First-principles data

1. amorphous InGaZnO4 generated with a cooling rate of 3 K/ps, O atom (bonded to 1 In, 2 Ga and 1 Zn; 2.91 Å from the defect) at an O vacancy (charge 0; the missing O was bonded to 2 In, 1 Ga and 1 Zn; nearest metals Ga at 1.5 Å, Zn at 1.8 Å, In at 2.0 Å, In at 2.5 Å and Zn at 3.3 Å): DFT-r2SCAN (remark: not checked against measurements; a learned potential made the glass; with the core hole its sign may differ) O 1s BE shift (initial state only) vs. mean O BE of the defect-free film 0.66 eV, O 1s binding energy shift in the initial-state approximation, relative to the same atom without the defect 0.02 eV